Computed values

polar orthorhombic (Pca21) HfO2 with Sn on 6.25% of the cation sites, (111) film at +2% biaxial strain, one quasi-random Hf30Sn2O64 cell, uniform polarization reversal with the polar and spacer layers swapping roles by r2SCAN (remark: the same calculation in r2SCAN+rVV10 missed its lab check; real films switch at far lower fields) -> intrinsic coercive field from the maximum slope of the switching path, forward 7.8 MV/cm, intrinsic coercive field for backward switching, from the steepest slope of the energy path 7.8 MV/cm
NH₂/NH-terminated β-Si₃N₄(0001) (6.0 and 6.0 nm⁻², respectively), reaction N-SiMe(NMe2)2* + NH3 → N-SiMe(NH2)(NMe2)* + HNMe2 (co-reactant's ligand exchange; following N-H* + SiMe(NMe2)3 → N-SiMe(NMe2)2* + HNMe2; the grafted Si is bonded to one NH of the surface), slab area 1.50 nm² per cell by HSE06-D3(BJ)//r2SCAN+rVV10 with a ωB97M-V cluster correction (remark: not checked against measurements) -> adsorption energy E_ads of the reactant (negative = exothermic) -0.39 eV, energy of the separated products relative to the separated reactants 0.03 eV, pre-desorption reaction energy E_rxn (vs. separated reactants) -0.32 eV, energy cost of releasing the product molecule from the surface into the gas phase 0.35 eV
unpassivated (110) face of rutile-structured GeO₂, ordered monolayer of the phosphonic acid C4H11O3P (R-PO(OH)2 → RPO3H* + H*, R = butyl, H* on a surface anion) by BEEF-vdW on rev-vdW-DF2 geometries (remark: not checked against measurements; sensitive to the slab's thickness; a small difference, which magnifies errors; at one density or more, not every molecule is bonded to the surface; at one density or more, protons moved, so the layer isn't quite the equation's product; at one density or more, a proton has passed between the heads, so the equation gives their average form) -> ΔE per added molecule (3.74 → 4.20 molecules/nm², ΔE < 0 favorable) -0.5 eV
CuAu-I ordered InGaAs₂ (P4̄m2), complex of a S dopant on an As site and an In vacancy defect, ordered phase of the alloy, minimum-energy defect configuration at each q by r2SCAN (remark: not checked against measurements) -> defect relaxation volume in charge state -1 at EF = E_VBM -28.4 Å³, relaxation volume in charge state -1 with the Fermi level at the conduction band minimum -43.8 Å³, formation energy shift per percent of tensile biaxial (001) strain, q = -1, at EF = EV 223 meV/%, minimum strain derivative of the defect formation energy over orientations, uniaxial tension along [100] of the tetragonal cell, charge state -1, Fermi level at the VBM 67 meV/%, max. dE_f/dε over orientations (uniaxial stress ∥ [100], tetragonal cell, tensile ε > 0, q = -1, EF = E_VBM) 152 meV/%